{"compound": "polar Pca2₁ Hf0.5Zr0.5O2 containing Ba on 3.12% of cation sites together with compensating O-site vacancies on 1.56% of O sites", "system": "(001) film, +1% biaxial strain, one Zr16Hf15BaO63 SQS", "method": "r2SCAN+rVV10", "d_mean(Ba), bond length [Å]": 2.605}